Simulation summary

bare Ge(100) slab with p(2×2) dimer buckling, Cl atom (in Cl3Ti; bonded to Ti; Cl-Ti 2.19 Å) of the adsorbed product of the step TiCl4 → TiCl3* + Cl*, coverage 0.78 × 10¹⁴ cm⁻² by r²SCAN on r²SCAN+rVV10 geometries (remark: the product may have lower forms) -> ground-state Bader charge of Cl -0.56 e
pristine β-Si₃N₄(101̄0), Cl atom (bonded to B) of intact adsorbed BCl3, coverage 0.76 × 10¹⁴ cm⁻² by r²SCAN on r²SCAN+rVV10 geometries (remark: at best metastable, as a reacted form is lower; a bond of the surface opens) -> ground-state Bader charge of Cl -0.66 e, Q_Bader of Cl (final state, incl. core-hole charge) 0.06 e, number of electrons gained by the adsorbate on core-hole formation from Bader analysis, which overestimates the charge transfer 0.17
bare Ta(110) surface, Cl atom (in Cl3W; bonded to W, and to 3 Ta of the surface; one of 3 alike) of the adsorbed product of the step WCl4* → WCl3* + Cl* (earlier: WCl5 dissociates at its bond to Cl), coverage 0.81 × 10¹⁴ cm⁻² by r²SCAN on r²SCAN+rVV10 geometries (remark: the product may have lower forms) -> ground-state Bader charge of Cl -0.72 e, Q_Bader of Cl (final state, incl. core-hole charge) -0.20 e, number of electrons gained by the adsorbate on core-hole formation from Bader analysis, which overestimates the charge transfer 0.64, initial-state ΔBE(Cl 2p3/2) range across like atoms (max − min) 0.32 eV
pristine β-Ga₂O₃(010), Cl atom (in ClMoO2; bonded to Mo, and to Ga of the surface) of reacted MoO2Cl2 (split into ClMoO2 (on Ga and O) and Cl (on Ga)), coverage 0.73 × 10¹⁴ cm⁻² by r²SCAN on r²SCAN+rVV10 geometries (remark: the surface is metastable, as it has a lower form; other products may be lower) -> ground-state Bader charge of Cl -0.56 e, Q_Bader of Cl (final state, incl. core-hole charge) 0.10 e, number of electrons gained by the adsorbate on core-hole formation from Bader analysis, which overestimates the charge transfer 0.30
hydroxylated monoclinic HfO₂(1̄11) surface (2.3 terminal OH/nm², 2.3 bridging OH/nm²), Cl atom (in Cl5W; bonded to W; Cl-W 2.28 Å; one of 2 alike) of reacted WCl6 (split into Cl5W (on Hf and O) and Cl (on Hf)), coverage 0.76 × 10¹⁴ cm⁻² by r²SCAN on r²SCAN+rVV10 geometries (remark: other products may be lower; less sure, as electrons probably drifted into a level that the hole pulls down) -> Q_Bader of Cl (final state, incl. core-hole charge) 0.11 e, number of electrons gained by the adsorbate on core-hole formation from Bader analysis, which overestimates the charge transfer 0.20
pristine CoSi₂(111) terminated by a complete Si–Co–Si triple layer, Cl atom (bonded to Mo) of intact adsorbed MoOCl4, coverage 0.91 × 10¹⁴ cm⁻² by r²SCAN on r²SCAN+rVV10 geometries (remark: partly dissociated, with a bond stretched by over 18%; at best metastable, as a reacted form is lower; a charge-transfer final state, so the main line may lie higher) -> Q_Bader of Cl (final state, incl. core-hole charge) 0.02 e, number of electrons gained by the adsorbate on core-hole formation from Bader analysis, which overestimates the charge transfer 0.85
bare W(110), Cl atom (bonded to Si) of intact adsorbed SiH2Cl2, coverage 0.88 per nm² by r²SCAN on r²SCAN+rVV10 geometries (remark: at best metastable, as a reacted form is lower) -> ground-state Bader charge of Cl -0.75 e, Q_Bader of Cl (final state, incl. core-hole charge) -0.05 e, number of electrons gained by the adsorbate on core-hole formation from Bader analysis, which overestimates the charge transfer 0.61
Ir(111) surface with a 1/4 ML (2×2) oxygen overlayer in fcc hollow sites, Cl atom (bonded to 3 Ir of the surface) of reacted MoOCl4 (split into Cl3MoO (on Ir and O) and Cl (on Ir)), coverage 0.98 × 10¹⁴ cm⁻² by r²SCAN on r²SCAN+rVV10 geometries (remark: other products may be lower) -> ground-state Bader charge of Cl -0.33 e, Q_Bader of Cl (final state, incl. core-hole charge) 0.03 e, number of electrons gained by the adsorbate on core-hole formation from Bader analysis, which overestimates the charge transfer 0.70
bare Co(0001) surface, Cl atom (bonded to Zr, and to Co of the surface; one of 2 alike) of intact adsorbed ZrCl4, coverage 1.19 × 10¹⁴ cm⁻² by r²SCAN on r²SCAN+rVV10 geometries -> ground-state Bader charge of Cl -0.65 e, Q_Bader of Cl (final state, incl. core-hole charge) -0.04 e, number of electrons gained by the adsorbate on core-hole formation from Bader analysis, which overestimates the charge transfer 0.62
(2×2)-O/Ru(0001) (0.25 ML, hcp hollow), Cl atom (bonded to Si, and to Ru of the surface) of intact adsorbed SiMeCl3, coverage 0.99 × 10¹⁴ cm⁻² by r²SCAN on r²SCAN+rVV10 geometries (remark: at best metastable, as a reacted form is lower) -> ground-state Bader charge of Cl -0.71 e, Q_Bader of Cl (final state, incl. core-hole charge) -0.11 e, number of electrons gained by the adsorbate on core-hole formation from Bader analysis, which overestimates the charge transfer 0.38